Calculated properties

bilayer of PtSSe (S-Pt-Se from the bottom) on PtSSe (Se-Pt-S from the bottom) in AcB AcB stacking, sites lettered from the bottom, anions in capitals by DFT (LDA) (remark: not checked against measurements) -> energy relative to AcB CbA stacking -153.38 meV per unit cell, interlayer spacing between the facing atomic planes 2.113 Å, interlayer shear mode of rigid layers 39.6 cm-1, interlayer breathing mode of rigid layers 43.1 cm-1
the aqueous oxidation of the Si-H bond of Si(OSiH3)2(SiH3)-H (a cluster model of silicon's native oxide) by peracetic acid with HF, 3 further explicit waters, etchant at 1 mol/L, its parts already together, multistep oxidation by ωB97M-V/SMD//B3LYP-D4 (remark: this method missed its lab check; the change with temperature is unreliable) -> Gibbs energy barrier at 80 °C (largest rise from the reactants or any minimum reached first) 117.3 kJ/mol, log10 of the Eyring rate per bond in s⁻¹ (80 °C, 1 mol/L of preassociated etchant) -4.5
excess Na atom in non-crystalline Ru<sub>50</sub>Ti<sub>50</sub>, relaxed from the largest voids, mean over sites by DFT-r2SCAN (remark: a learned potential made the glass) -> Bader charge of Na (at rest) 0.70 e, Bader volume of Na (at rest) 7.1 Å³, magnetic moment of Na (at rest) 0 μB, distance from Na to its nearest atom (at rest) 2.53 Å
a single Na adatom on monolayer MoTe2 by transition-state theory on r2SCAN+rVV10 (remark: this method missed its lab check on barriers; only a scale, as the barrier is under 3 kT) -> rate per path of hopping in the easiest direction (25 °C) 2.5e+11 s⁻¹, rate per path of hopping in the easiest direction (100 °C) 3.7e+11 s⁻¹, rate per path of hopping in the easiest direction (250 °C) 5.9e+11 s⁻¹, rate per path of hopping in the easiest direction (400 °C) 7.6e+11 s⁻¹
Al-Sc compound Al<sub>2</sub>Sc in #227, freestanding (110) thin film (t = 0.36 nm), 3 atomic layers, both faces Al-terminated, 300 K, current along [001] by DFT-r2SCAN (remark: not checked against measurements; magnetic here, unlike the bulk, perhaps spuriously) -> ballistic conductance per width 2.42 G₀/nm, ballistic conductance per cross-sectional area 0.527 ×10¹⁵ S/m², ratio to the bulk's ballistic conductance per area 0.987, ratio to the bulk's conductivity (at the same constant relaxation time) 1.03, share of the ballistic conductance in the majority spin channel 58 %
the gas-phase protolysis Rh(EtCp)(CO)2 + HBr → RhBr(CO)2 + EtCpH, EtCpH: 1-ethylcyclopentadiene by PBE0-D3(BJ)//ωB97X-D3(BJ) (remark: the same calculation in ωB97M-V missed its lab check on transition metals' reaction enthalpies) -> reaction enthalpy at 298 K 79.2 kJ/mol
reaction Rh(C2H4)2(acac)* → Rh(C2H4)(acac)* + C2H4* on Rh(111) precovered with 7.6 CO per nm², 1.57 nm² cell, acac: acetylacetonate by rev-vdW-DF2 (remark: this method missed its lab check on clean surfaces' barriers; the barrier may be far too high, as the path may not begin at the reactant's lowest pose; a lower path may have been missed; no saddle was found on the path) -> energy of the proposed path's top above the adsorbed reactant 0.76 eV
α-quartz SiO2(10-10) with 7.6 vicinal silanols per nm², etch step (*O)3Si(OH) + HF(g) + HF(g) → (*O)2SiF(OH) + *OH + HF(g) (HF breaking the Si-O back bond, with a second HF as the proton's relay), 1.31 nm² cell by RPBE//r2SCAN+rVV10 (remark: not checked against measurements) -> co-adsorption energy of both molecules before reaction (negative if bound) -0.66 eV, reaction energy (from the separated reactants to the separated products) 2.15 eV, reaction energy (from the separated reactants to the separated products, at the best site found) -0.11 eV, reaction energy (from the separated reactants to the adsorbed products, before desorption) 1.69 eV
rutile TiO<sub>2</sub> with 1 Bi_Ti and 1 H_i per 16-f.u. cell, lowest arrangement found, stress-free, space group P1 by DFT-PBEsol (remark: not checked against measurements; the rutile cell can't hold a distortion that may lower it) -> calculated band gap 1.5 eV
parallel bilayer of ZnBr<sub>2</sub> in the CdI<sub>2</sub> structure on HfSe<sub>2</sub>, stacking AbC–BcA, sites lettered from the bottom, anions in capitals, strained to a common lattice by r2SCAN+rVV10 (remark: not checked against measurements) -> energy relative to AbC AbC stacking 8.23 meV per unit cell, interlayer spacing between the facing atomic planes 3.284 Å, electrostatic potential step (vacuum above minus below) 49.1 mV, interlayer breathing mode of rigid layers 27.1 cm-1, electron transfer from the lower layer to the upper -1.22 ×10¹² cm⁻²
CuI + N<sub>2</sub>H<sub>4</sub> → Cu(NH<sub>2</sub>)<sub>2</sub>I (gas phase, oxidative addition) by PBE0-D3(BJ)//ωB97X-D3(BJ) (remark: the same calculation in ωB97M-V missed its lab check on transition metals' reaction enthalpies; spin-contaminated; the path may end in a higher isomer of the product) -> reaction enthalpy at 298 K -37.0 kJ/mol
Ge(111), with one H on each top Ge atom, etch step (*Ge)SiH2(OH) + H(g) → *Ge• + SiH3(OH)(g) (H• breaking the last Si-Ge back bond, from the Si side), 1.25 nm² cell by RPBE//r2SCAN+rVV10 (remark: r2SCAN+rVV10 missed its lab check on barriers; no saddle was found; semilocal DFT tends to lower or remove radicals' barriers) -> overall barrier (largest rise from any state to a later one, desorption included) 0.06 eV
In-Zn-O in the amorphous phase (In:Zn at. ratio 1:2), O atom (bonded to 2 In and 2 Zn; 2.66 Å from the defect) at interstitial H (charge -1; as a hydroxyl; nearest metals Zn at 2.2 Å, Zn at 2.5 Å, Zn at 2.6 Å, In at 2.8 Å and In at 2.9 Å) by DFT-r2SCAN (remark: not checked against measurements; a learned potential made the glass; it may ionize in a larger cell; metals trap two of the electrons, and in HSE06 such forms are almost never as stable as charge +1; without the cell's charged background, about 0.2 eV higher per unit of positive charge; with the core hole its sign may differ) -> initial-state O 1s binding-energy shift (relative to its element's mean in the defect-free film) 0.20 eV, initial-state O 1s binding-energy shift (relative to the same atom without the defect) -0.14 eV
SiH<sub>3</sub>CH<sub>3</sub>(ads) → SiH<sub>2</sub>CH<sub>3</sub>(ads) + H(ads) on NbSi<sub>2</sub>(10-12) (Si termination, Br precoverage 6.5 nm⁻²), 1.53 nm² cell by RPBE//rev-vdW-DF2 (remark: not checked against measurements; the surface itself rearranges; an adsorbed state may be short-lived) -> reaction energy (each species adsorbed separately) 0.52 eV
Ga-Zn-O in the amorphous phase (Ga:Zn at. ratio 2:1), O atom (bonded to 2 Ga at 1.83 to 1.84 Å), defect-free, quenched sample 7 by DFT-r2SCAN (remark: such values missed their lab check; a learned potential made the glass) -> quadrupole coupling C_Q of ¹⁷O -5.81 MHz, field-gradient asymmetry η 0.43
surface reaction CH<sub>3</sub>CH<sub>2</sub>I_ads → CH<sub>2</sub>CH<sub>2</sub>I_ads + H_ads on Mo(110) with 8.9 × 10¹⁴ cm⁻² of preadsorbed Cl, 1.12 nm² cell by optB88-vdW//rev-vdW-DF2 (remark: not checked against measurements; the layer rearranges into a higher form than its reference, and a lower one may exist) -> reaction energy (each species adsorbed separately) 1.39 eV
bare TiN(100), F atom (bonded to C; one of 2 alike) of intact adsorbed CF3, coverage 0.86 per nm² by r2SCAN ΔSCF on r2SCAN+rVV10 geometries (remark: not checked against measurements; the hole is probably overscreened in this small cell) -> core-level F 1s binding-energy shift (relative to F bonded to H in gaseous HF, after adding the adsorbate-free surface's work function) -4.09 eV, final-state (screening) part of the F 1s shift (relative to F bonded to H in gaseous HF, after adding the adsorbate-free surface's work function) -3.73 eV
wurtzite GaN in P63mc, Sc on Ga's site next to interstitial N, charge +2, spin 1/2, about Cs symmetry, nucleus: Ga with 4 N at 1.94 to 1.96 Å, 3.57 Å from the atom with the most spin by r2SCAN on HSE06 geometries -> quadrupole coupling eQVzz/h of ⁶⁹Ga -4.75 MHz, net spin on the atom (in its Voronoi cell) -0.001 electrons
amorphous Ga-Zn oxide (Ga:Zn = 1:5), O atom (bonded to 1 Ga and 3 Zn; 2.79 Å from the defect) at an O vacancy holding one H (charge -1; as H on metal; the missing O was bonded to 2 Ga and 1 Zn; nearest metals Ga at 1.4 Å, Ga at 1.6 Å, Zn at 1.7 Å, Zn at 3.2 Å and Zn at 3.3 Å) by LAK on r2SCAN geometries (remark: such values missed their lab check; a learned potential made the glass; it may ionize in a larger cell; metals trap two of the electrons, and in HSE06 such forms are almost never as stable as charge +1) -> quadrupole coupling C_Q of ¹⁷O 2.77 MHz
an extra O atom in amorphous Ru50Zr50, in one cell, at the most stable site, with nearby atoms Zr 2.09, Zr 2.14, Zr 2.16, Zr 2.17 Å away by DFT-r2SCAN (remark: a most stable site has a host atom moved to another place, and a lower one may have been missed; a learned potential made the glass) -> Bader charge of O -1.43 e, rough partial volume of O 4.4 Å³, largest displacement of a host atom (one of Ru) 3.55 Å
atomic N adsorbed on InP(100)-(2×2), ending in P dimers with one H each, coverage 0.72 per nm² by r2SCAN+rVV10 (remark: at best metastable, as a reacted form is lower in r2SCAN+rVV10) -> shortest bond from adsorbate N to surface In 2.22 Å, shortest bond from adsorbate N to surface P 1.62 Å
sapphire (aluminum oxide), C replacing O paired with the Cu interstitial, charge +1, spin 1, about C1 symmetry, nucleus: O with 4 Al at 1.85 to 2.15 Å and 1 Cu at 1.98 Å, 2.88 Å from the atom with the most spin by DD-PBE0 on HSE06 geometries -> isotropic ¹⁷O hyperfine coupling a -19.6 MHz, axial ¹⁷O hyperfine coupling b (A∥ = a + 2b) -6.38 MHz, quadrupole coupling eQVzz/h of ¹⁷O 1.37 MHz, net spin on the atom (in its Voronoi cell) 0.064 electrons
reaction CH3* → CH2* + H* on Si-terminated Mo3Si(110) precovered with 7.4 CH3 per nm², 1.35 nm² cell by RPBE//rev-vdW-DF2 (remark: the layer rearranges into a lower form than its reference; the layer has a lower arrangement that the search missed; the barrier may be too high, as the path starts above the reactants' lowest state) -> reverse activation barrier from the separately adsorbed products 0.73 eV
Pd-substituted ScSi(010) (Sc-terminated, one Sc → Pd, site depth 4.8 Å), axes c < a < b by rev-vdW-DF2 (remark: this method missed its lab check on pure metals) -> substitution energy (Pd taken from solid Pd, Sc returned to solid Sc) 1.50 eV
the aqueous cleavage of the Si-Si bond of SiH(SiH3)2-SiH3 (a cluster model of silicon) by water, no further explicit waters, etchant at 1 mol/L, direct path with no adduct by ωB97M-V/C-PCM//B3LYP-D4 (remark: this method missed its lab check) -> Gibbs energy of the reactant complex relative to the separated reactants (25 °C) 14.0 kJ/mol, Gibbs energy of the transition state relative to the separated reactants (Si-O forms, Si-Si breaks and H transfer, 25 °C) 183.6 kJ/mol, Gibbs energy of the product complex relative to the separated reactants (25 °C) -34.2 kJ/mol
amorphous In-Ga-Zn oxide (In:Ga:Zn = 1:2:1), O atom (bonded to 3 In and 1 Ga at 1.92 to 2.38 Å), defect-free, quenched sample 8 by HSE06 on r2SCAN geometries (remark: such values missed their lab check; a learned potential made the glass) -> quadrupole coupling C_Q of ¹⁷O 1.64 MHz
tantalum(V) nitride in #63, Ag replacing Ta, on the 8f site with 6 N neighbours at a mean 2.09 Å, with chemical potentials relative to the elements of 0 eV for Ag and -1.68 eV for Ta by r2SCAN with HSE06 band edges (remark: not checked against measurements) -> formation energy with Fermi level at valence band top (charge -3) 11.50 eV, formation energy with Fermi level at valence band top (charge -4) 13.13 eV, formation energy with Fermi level in mid gap 6.97 eV
amorphous form of Ga<sub>2</sub>O<sub>3</sub>, O atom (bonded to 3 Ga; 3.05 Å from the defect) at interstitial H (charge -1; as H on metal; nearest metals Ga at 1.6 Å, Ga at 2.5 Å, Ga at 3.0 Å, Ga at 3.2 Å and Ga at 3.3 Å) by LAK on r2SCAN geometries (remark: such values missed their lab check; a learned potential made the glass; usually not the lowest form at this charge; includes a lasting rearrangement of the glass) -> quadrupole coupling C_Q of ¹⁷O 4.84 MHz
silicon carbide in #186, Ni interstitial at the C core of the vacancy-type Frank partial, 4H polytype, Burgers vector 1/4[0001], line along ⟨11-20⟩, fault plane (0001), lowest core structure found, one defect per 12.3 Å of line by dielectric-dependent r2SCAN hybrid on r2SCAN geometries (remark: the same calculation in r2SCAN missed its lab check in Si; the clean core has a lower form, which was corrected for; the core shifts or is rebuilt, so it depends on the defects' spacing) -> binding energy to the dislocation (positive if they attract, charge 0) 3.74 eV
tetragonal rutile tin dioxide, Ga replacing Sn paired with the H interstitial, charge 0, Cs symmetry, local vibrational mode: the 2nd highest of 4, a bend or wag of H across its bond to O by PBEsol at r2SCAN's lattice -> harmonic wavenumber 1049 cm-1
clean monoclinic HfO<sub>2</sub>(-111) surface, C atom (bonded to 2 F and C, and to Hf of the surface) of intact adsorbed hexafluorobutadiene, coverage 0.76 per nm² by r2SCAN+rVV10 (remark: at best metastable, as a reacted form is lower) -> shortest bond length C-F 1.37 Å, longest bond length C-F 1.46 Å, bond length C-C 1.49 Å, bond length C-Hf (to the surface) 2.39 Å, height above the adsorbate-free surface's top heavy atom 0.9 Å
gaseous ZnH(NEtMe), name: (ethylmethylamido)hydridozinc by binary-encounter-Bethe (BEB) theory on Hartree-Fock orbitals with an ωB97M-V threshold (remark: this method missed its lab check) -> peak total electron-impact ionization cross section 13.7 Å²